[HSE06] monoclinic ZrO₂, F–Nb complex (F_O–Nb_Zr), charge 0, spin 1, on the O site with 3 Zr at a mean 2.09 Å, about C1 symmetry, nucleus: Zr with 7 O at 2.06 to 2.27 Å, 3.38 Å from the atom with the most spin (remark: hardly checked against measurements for such a metal; the isotropic part is numerically unsure by about 3 MHz; the isotropic part lacks core polarization): isotropic hyperfine parameter a for zirconium-91 = -4.00 MHz